crystal; symmetry; case; theory; remark; smallest-magnitude principal value of the ²⁷Al hyperfine tensor [MHz]; principal ²⁷Al hyperfine coupling of second-largest magnitude [MHz]; largest-magnitude principal value of the ²⁷Al hyperfine tensor [MHz]
2H-AlN; -; complex formed by scandium substituting for aluminum and sulfur substituting for nitrogen, charge 0, spin 1/2, about Cs symmetry, nucleus: Al with 4 N at 1.85 to 1.95 Å, 2.81 Å from the atom with the most spin; hybrid DFT (HSE06); "rough, as it's sensitive to the k-mesh; the isotropic part lacks core polarization"; 5.70; 6.44; 7.86
ferroelectric orthorhombic HfO₂; -; complex formed by silicon substituting for hafnium and aluminum substituting for hafnium, charge 0, spin 1/2, about C1 symmetry, nucleus: Al with 5 O at 1.86 to 1.95 Å, part of the defect, 1.95 Å from the atom with the most spin; hybrid DFT (HSE06); "a lower, rearranged state exists; the electron may be partly the host's own; the isotropic part lacks core polarization"; -24.7; -27.2; -27.3
α-Al2O3; R-3c; interstitial Pt, charge +1, spin 1/2, about C1 symmetry, nucleus: Al with 6 O at 1.84 to 2.01 Å, 4.0 Å from the atom with the most spin; hybrid DFT (HSE06); the isotropic part lacks core polarization; 11.0; 11.2; 15.3